## ordered Cd0.5Zn0.5O [Cmc21], (010) slab, slab thickness = 12.6 Å
r²SCAN+SOC results
theoretical VBM–CBM gap: 0.35 eV